Calculated properties

DFT-r2SCAN gives Ta segregated at the Σ9 (114)[1$\bar{1}$0] symmetric tilt grain boundary in fcc Rh (solute on the Rh site 3.4 Å away from the interface plane, boundary area of 1.23 nm² per solute atom) (remark: this method missed its lab check) a solute segregation energy, referenced to a substitutional site in bulk Rh (negative values favour segregation) of -0.11 eV.

DFT-PBEsol predicts that Re at the Rh(111)/TiN(111) coincidence interface with Ti-terminated TiN (interfacial solute density of one atom per 1.00 nm², 16:13 surface cells in coincidence at 13.9°, TiN side strained by -0.4% and -0.4%) (remark: not checked against measurements; an idealized interface, with no sites tried inside the TiN) has an E$_{seg}$ at the most favorable segregation site, relative to a substitutional site in bulk Rh (negative if bound) of 0.18 eV.